Computed values

Task: estimate the r²SCAN result for Mg substituting for Si in Cr3Si (Pm-3n) (1 in 8).
Answer: cell length a 4.499 Å, avg. dopant–NN distance (12 neighbors) 2.568 Å and relative variation of the volume per atom 1.282 %